bct tin(001) surface (space group I4/mmm, tetragonal), 6.7 Å thick film
functional: optB86b-vdW
remark: doubtful: it includes the strain energy of another functional's geometry
surface energy: 0.46 J/m²
experiment: Sn (I41/amd): mean surface energy 0.685 J/m² (at the melting point)

Sn6Fe4Y(001) surface (space group I-42m, tetragonal), 4.7 Å thick film
functional: MACE-MPA-0 (machine-learned potential)
surface energy: 0.89 J/m²

CoBa2N2(001) surface (space group I4/mmm, tetragonal), 6.3 Å thick film
functional: PBEsol+SOC
surface energy: 0.46 J/m²

CuGeP2(110) surface (space group I-42d, tetragonal), 3.7 Å thick film
functional: HSE06
remark: doubtful: it includes the strain energy of another functional's geometry
surface energy: 0.74 J/m²

Mo3Ta4(100) surface (space group C2/m, monoclinic), 10.1 Å thick film
functional: PBEsol
surface energy: 3.17 J/m²

Ga2AuLa3(110) surface (space group P4/mmm, tetragonal), 5.3 Å thick film
functional: PBEsol
surface energy: 0.89 J/m²

PtAu4 (space group I4/m), (101) surface, 3.4 Å film
functional: PBEsol
surface energy: 1.41 J/m²

SnZnCs2Te4(100) surface (space group I-42m, tetragonal), 4.5 Å thick film
functional: PET-MAD-S 1.6 (machine-learned potential)
surface energy: 0.21 J/m²

α-Cu4Ti(100) surface, 11.6 Å thick film
functional: LDA
remark: doubtful: it includes the strain energy of another functional's geometry
surface energy: 2.48 J/m²

NiThSi(110) surface (space group I41md, tetragonal), 10.0 Å thick film
functional: SevenNet-0 (machine-learned potential)
surface energy: 1.22 J/m²

ScZrSnC (space group P-6m2), (11-20) surface, 6.7 Å film
functional: HSE06
remark: doubtful: it includes the strain energy of another functional's geometry
surface energy: 1.86 J/m²

Zn2CdSe3(10-10) surface (space group P31m, trigonal), 18.4 Å thick film
functional: PET-OMAD-S (machine-learned potential)
surface energy: 0.31 J/m²

Mo2W3V3(010) surface (space group Immm, orthorhombic), 10.9 Å thick film
functional: vdW-DF3-opt2
remark: doubtful: it includes the strain energy of another functional's geometry
surface energy: 3.26 J/m²

Nb2TaSi2(100) surface (space group P4/mbm, tetragonal), 13.4 Å thick film
functional: SOGGA
remark: doubtful: it includes the strain energy of another functional's geometry
surface energy: 2.87 J/m²

Fe5As (space group Cmmm), (010) surface, 5.9 Å film
functional: PET-OMat-S (machine-learned potential)
surface energy: 2.75 J/m²

GaPtSc(010) surface (space group Pnma, orthorhombic), 8.7 Å thick film
functional: r2SCAN+SOC
remark: doubtful: it includes the strain energy of another functional's geometry
surface energy: 1.67 J/m²